amorphous In-Ga-Zn oxide (In:Ga:Zn = 1:1:2), Zn atom (bonded to 4 O; 3.56 Å from the defect) at an O vacancy (charge +2; the missing O was bonded to 1 In, 1 Ga and 2 Zn; nearest metals Zn at 1.7 Å, In at 2.3 Å, Ga at 2.5 Å, Zn at 3.1 Å and Zn at 3.3 Å)
functional: r2SCAN meta-GGA
remark: such values missed their lab check; a learned potential made the glass; includes a lasting rearrangement of the glass
⁶⁷Zn C_Q: 17.9 MHz
asymmetry parameter of the nuclear quadrupole interaction: 0.54